Simulation summary

Formula	Space group	Case	Functional	Remark	Result
amorphous In-Zn mixed oxide with a molar In-to-Zn ratio of 1:1	-	interstitial H (charge -1; with two electrons trapped on metals)	DFT-r2SCAN	not checked against measurements; a learned potential made the glass; without the cell's charged background, about 0.2 eV higher per unit of positive charge; with the core hole its sign may differ; most sites may ionize in a larger cell; some sites aren't minima in HSE06; most sites include a lasting rearrangement of the glass; most sites are probably less stable than at charge +1	defect-induced change in the average initial-state 1s binding energy of the same non-hydroxyl oxygen atoms within 4 Å of the defect (mean across 16 sites) -0.08 eV; initial-state O 1s ⟨E_B(with defect) − E_B(without defect)⟩ over the same non-OH O atoms within 4 Å of the defect (minimum of 16 sites) -0.24 eV; initial-state O 1s core-level shift (CLS) in binding energy, averaged over non-OH O within a 4 Å radius of the defect versus the same atoms in the pristine host, highest among 16 defect sites 0.12 eV
(Ca, Zr)-codoped w-AlN with Ca on 16.7% and Zr on 16.7% of cation sites	-	(0001) film, +1% biaxial strain, one Al32Ca8Zr8N48 SQS	r²SCAN+rVV10	not checked against measurements	c-axis longitudinal speed of sound under open-circuit conditions 8.05 km s⁻¹
TiN(100) surface without adsorbates	-	reaction Si2Cl6 → SiCl3* + SiCl3* (dissociative adsorption; SiCl3 = trichlorosilyl), 1.16 nm² supercell	rev-vdW-DF2//r²SCAN+rVV10	not checked against measurements	adsorption energy prior to reaction, negative for binding -2.83 eV; reaction energy with the separated reactants as the zero of energy, to the product -2.71 eV; energy of reaction from isolated reactants to product, at the best site identified -3.10 eV
Si32P4O74 supercell representing PSG with Si/P = 8	-	reaction P=O + H2O → P(OH)-OH of one molecule with one P=O bond, at one 1.45 Å bond picked as typical, with the attacked P bonded to O at 1.45, O at 1.55, O at 1.55 and O at 1.59 Å, and the double bond's O to 1 P, in the product	r²SCAN+rVV10	the glass is a bond-switching model	atoms-in-molecules (AIM) charge on the P undergoing attack 3.78 e; net Bader charge on the double-bond oxygen -1.42 e; Bader charge of the molecule-derived O -1.39 e; transferred-H Bader charge 0.67 e
wurtzite ZnO	P63mc	As on O's site, neutral, 1 unpaired electron, 1e20 defects/cm³	r²SCAN + T-matrix and Boltzmann transport	this method missed its lab check; leaves out scattering by the defect's spin or reorientation; the longest shear waves are probably too slow	average phonon-defect scattering rate at 0.5 THz 0.31 ns⁻¹; average phonon-defect scattering rate at 1 THz 5.5 ns⁻¹
isolated Na⁰–Br⁰ atom pair	-	lowest-energy electronic solution found, vs. two non-interacting atoms	scalar-relativistic PBE0	not checked against measurements	pair interaction energy at an interatomic distance of 0.2 Å 7400.0 eV; pair interaction energy at an interatomic distance of 0.25 Å 4667.3 eV; pair interaction energy at an interatomic distance of 0.3 Å 3060.4 eV; pair interaction energy at an interatomic distance of 0.35 Å 2078.5 eV; pair interaction energy at an interatomic distance of 0.4 Å 1460.4 eV; pair interaction energy at an interatomic distance of 0.45 Å 1060.8 eV
cubic O3Sc2	-	complex of N on the O site and the H interstitial, charge 0, C1 symmetry, local vibrational mode: the highest of 2, mainly a stretch of N-H	DFT-r2SCAN	-	change in harmonic wavenumber upon deuteration at the defect's H site -894.5 cm^-1; harmonic isotopic frequency ratio ω_H/ω_D (D substituted for the H atom of the defect) 1.369; isotopic shift in harmonic frequency on replacing the defect's ¹⁴N with ¹⁵N -7.1 cm^-1
a free-standing (0001) film of 3 cation layers cut from wurtzite (P63mc) AlN	-	2×2 cell, with 3 × (F⁻ added on the positive face and H⁺ added on the negative face) per 33 Å² cell	r²SCAN+rVV10	not checked against measurements	surface stress along the 6.20 Å cell edge (tensile positive) 0.25 N/m; τ_⊥ (surface stress normal to the 6.20 Å cell edge, tension positive) 1.13 N/m; magnitude of the surface stress f_xy (x along the 6.20 Å cell edge) 0.77 N/m
O vacancy with added S near the amorphous Al2O3/amorphous In3GaZn2O8 interface	-	in the amorphous In3GaZn2O8, 0.4 Å away from interface 1	HISS	one site in one model; the glass itself may hold the carrier; the passivant doesn't stay bonded at the defect; includes a wider rearrangement of the stack; an unsure charge correction; the same calculation in HSE06 missed its lab check	(+4/+2) charge transition level above the a-In3GaZn2O8 VBM 2.58 eV; (+4/0) charge transition level above the a-In3GaZn2O8 VBM 2.57 eV
4H-SiC:Al (P63mc, [Al] = 3.0×10²¹ cm⁻³, 6.25% of C sites)	-	periodically repeated neutral dopants, h site coordinated by 4 Si, r2SCAN lattice constants of the pristine host, site symmetry 3m, no SOC	HSE06 on r²SCAN geometries	not checked against measurements; another form is close in energy, and other methods may prefer it; the conduction band edge is ill-defined	shift on doping of the fourth-lowest level into which the conduction band edge splits (minority spin) 0.552 eV; spectral weight of the fourth-lowest level into which the conduction band edge splits (minority spin) 16 %
clean p(2×2)-reconstructed Ge(100) surface with asymmetric (buckled) dimers after uptake of 7.8 Br atoms/nm²	-	reaction 1/2 Br2(g) → Br(surface), 1.28 nm² supercell	HSE06//r²SCAN+rVV10	r2SCAN+rVV10 missed its lab check on metals; a rebuilt layer, which a real surface needn't reach	mean reaction energy between zero coverage and this coverage -1.44 eV; average reaction energy from 6.2 per nm² to this coverage -0.14 eV
the reaction CH3C(O)2CHC(CH3)O* → acac* + O* on Ni(111)	-	acac: acetylacetonate	optB88-vdW//rev-vdW-DF2	not checked against measurements	energy of reaction with all species adsorbed separately -1.03 eV
isolated He⁰–W⁰ atom pair	-	different orbitals for different spins, lowest state found	scalar-relativistic MP2	unlike r2SCAN's	net unpaired electron count at an internuclear distance of 0.6 Å 0.00; net unpaired electron count at an internuclear distance of 0.7 Å 0.00; net unpaired electron count at an internuclear distance of 0.8 Å 0.00; net unpaired electron count at an internuclear distance of 0.9 Å 0.00
single iridium adatom on an unsupported perfect monolayer of h-BN	-	TS for passing through the sheet	r²SCAN+rVV10	-	E_def of the sheet 13.68 eV
gas-phase reaction Hf(MeCp)2Me(OMe) + NH3 → Hf(MeCp)2Me(NH2) + MeOH	-	-	transition-state theory on ωB97M-V	not checked against measurements; the barrier from the reactants' complex may be much higher	log10 of the effective first-order rate constant in s⁻¹ for 100 Pa of coreactant at 200 °C -7.4; log10 of the effective first-order rate constant in s⁻¹ for 100 Pa of coreactant at 300 °C -5.9; log10 of the effective first-order rate constant in s⁻¹ for 100 Pa of coreactant at 400 °C -4.8
SiO2/Si3N4	-	Si atom (bonded to 3 N at 1.83 to 1.91 Å; 0.0 Å from the defect's centre; 6.9 Å into the amorphous Si3N4 from the interface) at a Si dangling bond (backed by three N) (charge -1; 6.9 Å into the amorphous Si3N4 from the interface) in a stack	r²SCAN ΔSCF on HSE06 geometries	atoms' shifts narrowly missed their lab check; one small model of the interface; the frozen core made Si's shifts 12% too large in test molecules	Si 2p binding energy shift with respect to the same atom without the defect -1.96 eV
*CHNH2 → *CHNH + *H on the Al/Rh-terminated RhAl(110) facet	-	-	harmonic transition-state theory on optB88-vdW//rev-vdW-DF2	the same calculation in rev-vdW-DF2 missed its lab check on barriers	log10(k_f/s⁻¹) at 200 °C 6.2; log10(k_f/s⁻¹) at 300 °C 7.4; log10(k_f/s⁻¹) at 400 °C 8.2; log10 of the reverse reaction rate per site in s⁻¹ at unit coverages and 300 °C 3.8
SiH2(NEt2)2 adsorbed on bare Ir(111)	-	coverage 0.63 × 10¹⁴ cm⁻², molecular state	rev-vdW-DF2	the same calculation in r2SCAN+rVV10 missed its lab check; at best metastable, as a reacted form is lower in r2SCAN+rVV10	E_ad (negative values indicate attraction to the surface) -1.35 eV
wurtzite GaN	P63mc	vacancy of Ga next to interstitial H, net spin 1 μB at charge -1 and 0 μB at charge -2	DFT-HSE06	such barriers missed their lab check, and real ones can be far lower	classical thermal barrier for electron capture from the 1D configuration-coordinate model, starting charge state -1 0.24 eV; Marcus barrier for electron capture in charge state -1 0.31 eV; Marcus activation energy for hole capture by the defect in charge state -2 0.53 eV
Cl-for-O substitution in amorphous In-Ga oxide with 3 In to every 1 Ga	-	3-fold O site, pre-defect distances 1.84/1.88 Å to Ga and 2.18 Å to In	DFT-r2SCAN	a learned potential made the glass; not checked against measurements; one site in one model; the ion has left its site, so it's more like an interstitial near a neutral vacancy; in a larger cell the conduction band may take its electrons	(-/+) thermodynamic transition level below the conduction band edge -0.84 eV
gas-phase reaction Hf(CH3O)3Cp + Si(OH)2(OSiH3)2 → Hf(OSi(OH)(OSiH3)2)(CH3O)2Cp + CH3OH	-	second reactant: a molecular model of a geminal silanol; surface modeled: silica	ωB97X-D3(BJ)	-	Hf-O distance (new bond, first product) 1.99 Å; Mayer bond order of the new Hf-O bond in the first product 0.85; Hirshfeld atomic charge of hafnium in product 1 0.75 e; r(H–O) for the bond formed in the second product 0.96 Å; Mayer bond order of the new H-O bond in the second product 0.98
SiHI(a) → SiH(a) + I(a) step on the C49-TiSi2(021) slab terminated by Si (bulk cell with a < c < b)	-	-	optB88-vdW//rev-vdW-DF2	the same calculation in rev-vdW-DF2 missed its lab check	forward activation barrier from the adsorbed reactant 0.17 eV
MgRu2Sc3	P4/mmm	r2SCAN-relaxed structure	HSE06 + Boltzmann transport with a constant mean free path	the same calculation in r2SCAN missed its lab check	Hall carrier density at 295 K from the absolute value of the average Hall coefficient 1.94 ×10²² cm⁻³; carrier Hall mobility normalised to a mean free path of 1 nm at 295 K 2.58 cm² V⁻¹ s⁻¹
wurtzite-structure (B4) CoO(0001) with 5.7 bridging OH per nm², standing in for the native oxide of cobalt	-	reaction Hf(OiPr)4 → Hf(OiPr)3* + OiPr* (Hf(OiPr)4 = tetraisopropoxohafnium), surface cell area 1.40 nm²	r²SCAN+rVV10	the saddle may be that of another motion	partial charge of the reacting Co atom at the transition state from Bader analysis 1.28 e; partial charge of the reacting Hf atom at the transition state from Bader analysis 2.67 e
amorphous Si44N62H26 (a model of SiN:H at 20 at.% H concentration)	-	one Ne atom, at the bottleneck of one cell, in a ring of 8 Si and 8 N atoms, centered 1.87 Å from the nearest atom of the unperturbed glass, shortest contact Ne–H 2.12 Å	r²SCAN+rVV10	not checked against measurements; the glass is a bond-switching model; the barrier is only a lower bound for its path; the top is approximate, as no saddle converged	E_TS − E_gas for permeation (TS: highest point of the easiest path through the glass, gas: free-gas reference state) 1.14 eV; migration barrier from the lowest-energy site to the highest saddle point on the most favorable path through the glass 1.13 eV; ZPE-corrected minus uncorrected permeation barrier 0.04 eV
amorphous In-Ga-Zn oxide (In:Ga:Zn = 1:4:1)	-	Ga atom (neighbours O at 1.82, 1.85, 1.86 and 1.89 Å; nearest metal Ga at 3.14 Å; 4.35 Å from the defect) at an O vacancy (charge +1; the missing O was bonded to 1 In and 2 Ga; nearest metals In at 1.2 Å, Ga at 2.6 Å, Ga at 3.1 Å, Ga at 3.3 Å and Zn at 3.4 Å)	HSE06 on r²SCAN geometries	a learned potential made the glass; this form is never the stable one in HSE06	s-channel spin population in the atom's projector augmented-wave sphere 0.002 electrons; p spin population ρ_p inside the atom's PAW sphere 0.003 electrons; d-projected spin population within the atomic PAW sphere 0.002 electrons
NH3 adsorbed on bare anatase TiO2(101)	-	coverage 0.86 per nm², intact	ωB97M-V//r²SCAN+rVV10	-	E_ad (negative values indicate attraction to the surface) -1.28 eV
CH4 adsorbed on 4H-SiC(0001), with one H on each top Si atom	-	coverage 1.02 per nm², intact	r²SCAN+rVV10	-	shortest nonbonded C···H distance between adsorbate C and surface H 3.18 Å; largest change in C–H bond distance upon adsorption 0.001 Å
a shorted capacitor of polar (Pca21) Hf0.5Zr0.5O2 (001) between Ti-ended TiN(111) electrodes	-	8 cation planes thick, ordered alloy, rock-salt TiN strained to fit the film, abrupt single-domain model, polarization counted from cubic fluorite, with 1 O added for each outermost cation at its top interface, at the top electrode	TASK on r²SCAN+rVV10 geometries	the same calculation in r2SCAN+rVV10 missed its lab check; a band edge is near the Fermi level in r2SCAN+rVV10, so carriers may spill into the film; includes any change in the interface's bonding	change in the interfacial barrier E_C − E_F on ferroelectric switching (P away from minus toward the electrode) 1.42 eV
a 3-atom Pd cluster on Mo(110)	-	lowest form found, unreacted with the surface	r²SCAN+rVV10	this method missed its lab check; this method wrongly makes the bulk metal magnetic	energy per atom relative to the bulk metal -0.47 eV
a shorted capacitor of polar (Pca21) Hf0.5Zr0.5O2 (001) between W(110) electrodes	-	8 cation planes thick, ordered alloy, bcc W strained to fit the film, abrupt single-domain model, polarization counted from cubic fluorite, with La in place of all the outermost cations and 1/2 O removed for each outermost cation at its top interface, polarized toward the top interface, planes counted from the interface that the polarization points away from	r²SCAN+rVV10	not checked against measurements	mean QTAIM charge of the cations in cation plane 7 2.65 e; mean QTAIM charge of the cations in cation plane 8 1.89 e
cleavage of hydrogen from surface-bound HN(CH3)2, with N(CH3)2 and H both staying adsorbed, on RuAl(100) terminated by aluminum	-	-	optB88-vdW//rev-vdW-DF2	the same calculation in rev-vdW-DF2 missed its lab check	forward activation barrier from the adsorbed reactant 1.00 eV; E_TS − E(gas-phase reactant) -0.17 eV